With LAK, we obtain for GaAl2AsSb2 in #156 (+2% equibiaxial strain in (11-20), other strain components zero) a calculated band gap of 0.43 eV.

With DFT-PBE, we obtain for Hf2TiMoN4 in #160 (+1.5% equibiaxial strain in (11-20)) a near-Fermi-level density of states (DOS, window half-width ≈ 0.2 eV) of 0.460 states/eV per atom, a strain energy E_s of 6.800 meV/atom and an average in-plane normal stress (+ tensile, − compressive) of 6.981 GPa.

Calculations on a sheet of InGaSSe (under an in-plane biaxial strain of +1.5%) with SCAN yield a strain energy E_s of 3.617 meV/atom and an average in-plane stress σ_2D (+ tensile, − compressive) of 1.284 N/m.

With SevenNet-0 (machine-learned potential), we obtain for Hg2FI in #107 (remark: without LO-TO splitting) an ω_max(Γ) of 374 cm-1.

With DFT-HSE06, we obtain for Ga2AlAs2Sb in #119 (+0.5% equibiaxial strain in (001)) a calculated direct band gap of 0.930 eV.

With PBE+D3(BJ), we obtain for SnNCl in P3m1 (-2% uniaxial strain along [1-100]) an average transverse strain of 0.924 %.

Calculations on CuZnO2 in #129 with DFT-PBEsol yield a near-Fermi-level density of states (DOS, window half-width ≈ 0.2 eV) of 0.308 states/eV per atom.

In the lab, InN (P63mc) shows a density of 6.81 g/cm³ (298 K). With DFT-PBEsol, we obtain for rock-salt InN in Fm-3m a density of 8.510 g/cc, an avg. NN distance r_NN of 2.325 angstrom, a unit-cell parameter a of 4.650 angstrom and a minimum pair distance r_min around In sites of 2.325 angstrom.

Calculations on TiSi2-type titanium digermanide (shear strain of +3.6% between the [010] and [001] directions) with DFT-PBEsol yield a near-Fermi-level density of states (DOS, window half-width ≈ 0.2 eV) of 0.357 states/eV per atom, a strain energy E_s of 4.002 meV/atom and a shear stress of 2.299 GPa.

In experiments on unstrained GaP (phase not stated), the band gap is 2.3 eV (indirect, approximate). With PBE0, we obtain for gallium phosphide (constrained to the InP lattice) a calculated band gap of 1.11 eV.

With PET-OMAD-S (machine-learned potential), we obtain for Ti2W2AlC3 in P3m1 (+2% uniaxial strain along [0001]) a mean atomic volume of 11.8 Å³/atom.

With GFN1-xTB (tight binding), we obtain for CuPt-ordered Ga2PAs in #160 (uniaxially strained by +1.5% along [11-20], zero transverse strain) a strain energy E_s of 1.679 meV/atom and a σ_uniaxial (tensile > 0) of 1.579 GPa.

With SevenNet-0 (machine-learned potential), we obtain for Fe4PtNi3 in #12 an enthalpy of formation of -0.07 eV/atom.

With DFT-PBEsol, we obtain for In4Ga3PAs6 in #160 (ε_[0001] = -1%, uniaxial) a mean atomic volume of 25.8 Å³/atom.

Calculations on NbW2Mo3S6Se6 in #189 (ε_[0001] = -1.5%, uniaxial) with GFN1-xTB (tight binding) yield a near-Fermi-level density of states (DOS, window half-width ≈ 0.4 eV) of 0.291 states/eV per atom, a strain energy E_s of 1.145 meV/atom and a σ_uniaxial (tensile > 0) of -1.449 GPa.

Calculations on KGe3P3 in #26 (+2.4% equibiaxial strain in (001)) with DFT (LDA) yield a unit-cell parameter a of 3.700 angstrom, a b lattice parameter of 9.129 angstrom, a c of 10.17 angstrom, a density of 3.382 g/cc, an avg. NN distance r_NN of 2.467 angstrom and a shortest Ge nearest-neighbour distance of 2.306 angstrom.

Calculations on Mn2Co3Pt3 in Pmm2 with DFT-PBEsol yield a near-Fermi-level density of states (DOS, window half-width ≈ 0.2 eV) of 1.469 states/eV per atom, a spin polarization near the Fermi level of 17.15 % and a largest local spin magnetic moment μ_spin of 2.936 μ_B.

Calculations on lead chloride in #136 with LAK yield an effective mass of electrons of 0.67 mₑ.

Calculations on LuGaSn in #74 (at p = 3 GPa) with PBE+D3(BJ) yield a mean atomic volume of 21.6 Å³/atom.

Measurements on C (P63/mmc) find a shear modulus of 9.7 GPa (graphite, polycrystal, 298 K, isotropic graphite, extrapolated to zero porosity), a Young's modulus of 980 GPa (graphite, single crystal, whisker, along its axis), a C11 of 1060 GPa (graphite, single crystal, 293 K), a C12 of 180 GPa (graphite, 300 K), a C13 of 15 GPa (graphite, single crystal, 293 K) and a C33 of 36.5 GPa (graphite, 298 K, highly ordered pyrolytic graphite, in air). Calculations on graphite (carbon) in #194 with rev-vdW-DF2 yield a G_Hill of 116.5 GPa, a Hill Young's modulus E_H of 281.2 GPa, an elastic stiffness coefficient c11 of 1060 GPa, an elastic stiffness coefficient c12 of 189.4 GPa, an elastic stiffness coefficient c13 of -4.08 GPa and an elastic stiffness coefficient c33 of 42.20 GPa.

With PBE+D3(BJ), we obtain for beryllium bromide in #72 (ε_[001] = -1.5%, uniaxial) a min. optical phonon freq. at Γ (imag. as negative) of 49.86 cm-1, an ε_∞ (isotropic average) of 3.136 and a directionally averaged long-wavelength refractive index of 1.771.

Calculations on Zr2GeSiO8 in #82 (+3% equibiaxial strain in (110), other strain components zero) with DFT-PBE yield an avg. NN distance r_NN of 1.817 angstrom, a shortest Si nearest-neighbour distance of 1.685 angstrom and a distance from silicon to the furthest atom in its first coordination sphere of 1.698 angstrom.

Calculations on ScInN2 in #31 (ε_[001] = +1.6%, uniaxial) with DFT-PBEsol yield a mean atomic volume of 14.8 Å³/atom.

Calculations on H2HgGeO4 in #26 with DFT-r2SCAN yield an effective mass of electrons of 0.25 mₑ.